First-principles data

We ran r2SCAN on r2SCAN+rVV10 geometries on substitutionally N-doped HfS2 (P-3m1, 2.08% of S sites, 6.2×10²⁰ cm⁻³) (neutral dopants periodically arranged in the layered bulk, cell fixed to the undoped r2SCAN+rVV10 one, spin-orbit interaction omitted) (remark: not checked against measurements) and found that its Fermi level depth below the valence band maximum (undoped host, rigid-band approximation, same hole concentration) is 0.126 eV and its rigid-band density of states at the Fermi level of the undoped host at the same hole concentration is 5.1e+21 per eV per cm³. When diamond-cubic Si (Fd-3m) with 3.12% of its atoms replaced by Be (1.5×10²¹ cm⁻³) (periodic dopants in charge state q = 0, undoped lattice parameters from r2SCAN, w/o SOC) is calculated with LAK on r2SCAN geometries (remark: not checked against measurements), the Fermi level depth below the valence band maximum (undoped host, rigid-band approximation, same hole concentration) is 0.594 eV and the rigid-band density of states at the Fermi level of the undoped host at the same hole concentration is 8.9e+21 per eV per cm³. We ran TASK on r2SCAN geometries on GaAlAs2 (P-4m2) with Zn on 12.5% of the Al sites (1.4×10²¹ cm⁻³) (ordered alloy, periodic array of neutral dopants, at the undoped r2SCAN lattice, no spin-orbit coupling) (remark: not checked against measurements) and found that its EV − EF is 0.267 eV and its conduction band minimum relative to the Fermi level is 2.167 eV. We ran HSE06 on r2SCAN geometries on beryllium-doped InSb (F-43m) with a dopant concentration of 4.5×10²⁰ atoms/cm³ (3.12% of the indium replaced) (periodic impurity array (q = 0), undoped r2SCAN+rVV10 latt. params., w/o SOC) (remark: not checked against measurements) and found that its Fermi level position below the valence band maximum of the undoped host at the same hole concentration with a jellium background is 0.205 eV. We ran TASK on r2SCAN geometries on Si-substituted GaSb (F-43m, Sb-site dopant fraction 6.25%, dopant concentration 1.1×10²¹ cm⁻³) (periodic impurity array (q = 0), undoped r2SCAN+rVV10 latt. params., w/o SOC) (remark: not checked against measurements) and found that its EV − EF is 0.408 eV and its conduction band minimum relative to the Fermi level is 1.317 eV. We ran HSE06 on r2SCAN+rVV10 geometries on 2H-stacked WS2 (P63/mmc) in which vanadium substitutes for 3.12% of the tungsten atoms (impurity density 5.7×10²⁰ cm⁻³) (neutral dopants periodically arranged in the layered bulk, cell fixed to the undoped r2SCAN+rVV10 one, spin-orbit interaction omitted) (remark: not checked against measurements) and found that its Fermi level position below the valence band maximum of the undoped host at the same hole concentration with a jellium background is 0.395 eV. We ran LAK on r2SCAN geometries on Sb-substituted ZnTe (F-43m, Te-site dopant fraction 6.25%, dopant concentration 1.1×10²¹ cm⁻³) (periodic impurity array (q = 0), undoped r2SCAN+rVV10 latt. params., w/o SOC) (remark: not checked against measurements) and found that its EV − EF is 0.200 eV and its conduction band minimum relative to the Fermi level is 2.200 eV. We ran TASK on r2SCAN geometries on InAlP2 (P-4m2) with Mg on 12.5% of the In sites (1.4×10²¹ cm⁻³) (ordered alloy, periodic array of neutral dopants, at the undoped r2SCAN lattice, no spin-orbit coupling) (remark: not checked against measurements) and found that its EV − EF is 0.268 eV and its conduction band minimum relative to the Fermi level is 2.896 eV.